Computed values

Compound, System, Method, Remark, Transition-state energy relative to the separately adsorbed reactants [eV]
the reaction Me-amd* + NH3* → HMe-amd* + NH2* on Ru(10-11), "HMe-amd: N,N'-dimethylacetamidine, Me-amd: N,N'-dimethylacetamidinate", r²SCAN+rVV10//rev-vdW-DF2, "the same calculation in rev-vdW-DF2 missed its lab check; the barrier may be too low, as DFT didn't follow the whole path", 1.00
reaction Ir(acac)(CO)2* + O* → Ir(acac)(CO)* + CO2* on Ir(211), acac: acetylacetonate, rev-vdW-DF2, "this method missed its lab check; only an estimate, as no saddle converged", 1.84
surface reaction CH3C(O)CHCHCHCH* + O* ⟶ CH3C(O)CHCHCHC* + OH* on the Rh(211) slab, -, optB88-vdW//rev-vdW-DF2, the same calculation in rev-vdW-DF2 missed its lab check, 0.66
reaction of adsorbed Al(CH3)2 with adsorbed MoCl4 to form adsorbed Al(CH3)2Cl and MoCl3 on Mo(110), -, r²SCAN+rVV10//rev-vdW-DF2, "the same calculation in rev-vdW-DF2 missed its lab check; close to its periodic image, so may depend on the cell's size; only an estimate, as no saddle converged; the top lies below the separated reactants or products", 0.06
reaction WH2Cp2* + H* → WHCp2* + H2* on W(110), -, RPBE//rev-vdW-DF2, "the barrier may be far too high, as the path may not begin at the reactant's lowest pose", 4.94
"surface reaction RhCl(ads) + H(ads) → Rh(ads) + HCl(ads) on RhAl(110), Al/Rh-terminated", -, RPBE//rev-vdW-DF2, -, 1.12
the reaction Al(CH3)2Cl* + TiCl4* → Al(CH3)2Cl2* + TiCl3* on Al-terminated Al3Ti(110), -, optB88-vdW//rev-vdW-DF2, "the same calculation in rev-vdW-DF2 missed its lab check; an adsorbate has partly split; close to its periodic image, so may depend on the cell's size", 0.99
CoCl2* + SiI3* → CoCl* + SiClI3* step on the (111) surface of CoSi2 with Si termination, -, optB88-vdW//rev-vdW-DF2, the same calculation in rev-vdW-DF2 missed its lab check; further bonds break past the saddle, 0.82